First-principles data

compound; functional; remark; substitutional formation energy E_form (Si supplied by solid silicon, Ru removed to solid ruthenium) [eV]; segregation energy relative to the equivalent site 4.6 Å below the surface (negative if this site is favored) [eV]
substitutional Si at a site 0.7 Å below the Ru(10-10) surface; r2SCAN+rVV10 on rescaled rev-vdW-DF2 geometries; the same calculation in rev-vdW-DF2 missed its lab check on pure metals; -1.65; -1.29